Computed values

tetragonal TiAuAl [I4mm], (110) slab, film thickness 8.3 Å / PBEsol+DMFT / calculated electronic band gap 0.00 eV
AgCu3, (110) film, about 8 Å thick ({100} on the underlying cubic axes) / HSE06 (remark: doubtful) / work function φ 4.19 eV
rhombohedral AuIn4Sb [R-3m] / r2SCAN / cell volume per atom 27.4 Å³ per atom
TaSnSe4 [C2/m] / rVV10 / cell volume per atom 25.8 Å³ per atom
hexagonal BiSF [P6_3mc], (11-20) slab, film thickness 6.0 Å / r2SCAN / CBM depth below vacuum 3.25 eV
AuCuIn4 [P4/mmm] / PBEsol / compression modulus 72 GPa
orthorhombic IrIn3 [Cmcm], (010) slab, film thickness 9.6 Å / optPBE-vdW / work function φ 4.15 eV
orthorhombic In5AlAs3Sb3 [Amm2] / PBEsol / cell volume per atom 24.4 Å³ per atom
BaSe3 [Cmcm], (001) surface, 14.6 Å film / PET-OMAD-S (machine-learned potential) / surface energy γ 0.21 J/m^2
tetragonal GeSiC [I-4m2], (100) slab, film thickness 8.3 Å / r²SCAN+D3(BJ) / surface energy γ 1.64 J/m^2
orthorhombic NiCu3O6 [Cmmm], Mn on the Cu site (Mn_Cu) (site 1 of 2), 1 out of 9 / r²SCAN+rVV10 / electronic DOS in a window of about ±0.4 eV centered on the Fermi energy 0.292 states/eV per atom / spin polarization near the Fermi level -21.69 % / net μ_spin per cell 14.95 μB
monoclinic TaW7As8 [Cm] / r2SCAN / average distance from W to its 8 nearest neighbors 2.667 Å / average distance from Ta to its 8 nearest neighbors 2.683 Å
rhombohedral B4P2AsSb [R3m], neutral As-site vacancy (V_As), relative to the pure elements, supercell of 72 atoms / MACE-MPA-0 (machine-learned potential) / energy of formation 3.47 eV
tetragonal Fe4Co3Ni9 [P-4m2] / PBEsol / electronic DOS in a window of about ±0.4 eV centered on the Fermi energy 0.835 states/eV per atom / spin polarization near the Fermi level -47.06 % / G_VRH 112.8 GPa / isotropic Young's modulus in the Voigt–Reuss–Hill (VRH) scheme 290.5 GPa / C11 317.2 GPa / C12 182.0 GPa
orthorhombic Ca2PN3 [Cmce], (001) slab, film thickness 11.2 Å / TM (remark: doubtful: it includes the strain energy of another functional's geometry) / surface energy γ 1.35 J/m^2
rhombohedral NaBiF6 [R-3], Mg on the Na site (Mg_Na), 1 out of 4 / HSE06 / calculated widest band gap in the vicinity of the Fermi level 4.655 eV
Sr2PdIn2Sn4 [I4/mmm] / BEEF-vdW / electronic DOS in a window of about ±0.4 eV centered on the Fermi energy 0.489 states/eV per atom
rhombohedral Bi2Te3 [R3m] / HSE06+D3 / CBM effective mass 0.11 m₀ [experiment: Bi2Te3 (tetradymite, R-3m): electron mass = 0.58 m_e (density-of-states)]
monoclinic CoCu3Ni [Cm] / r²SCAN+rVV10 / magnetic moment 0.46 μ_B/atom
rhombohedral Zr2Ti2VC5 [R-3m], B on the C site (B_C) (next to 3 Ti and 3 Zr), 1 out of 20 / PBEsol / electronic DOS in a window of about ±0.4 eV centered on the Fermi energy 0.274 states/eV per atom
trigonal Pb2Bi2S5 [P-3m1] / rev-vdW-DF2 / ΔEf -0.56 eV per atom
MgCrF6 [P312], (11-20) surface, 7.2 Å film / HSE06 / largest atomic spin magnetic moment 1.833 μB
orthorhombic HfWSi [Pnma], neutral Hf-site vacancy (V_Hf), calculated in a cell of 24 atoms / r2SCAN / average nearest-neighbor outward relaxation at the defect site -0.059 Å / maximum atomic displacement in the host lattice 0.157 Å
tetragonal SrAu5Ga [I-4m2], (100) slab, film thickness 7.1 Å / TASK / electronic DOS in a window of about ±0.2 eV centered on the Fermi energy 0.259 states/eV per atom